Calculated properties

Formula  Space group  Method  NN Ti–O separation [Å]  NN La–O separation [Å]
Ti$_{2}$LaO$_{5}$  Pmmn  r2SCAN+U  1.78  2.49